Calculated properties

Fr$_{3}$CsPt$_{2}$H$_{4}$ (Amm2, No. 38), +3% biaxial strain in the (100) plane; r²SCAN-L; calculated E$_{gap}$ 1.4 eV
α-SnS; HSE; lowest zone-centre optic mode frequency (negative when imaginary) 38.27 cm^-1